Hf4CTe5 (C2/m) by r²SCAN => avg. Bader charge (Hf) 1.73 e, avg. Bader charge (C) -2.33 e, avg. Bader charge (Te) -0.91 e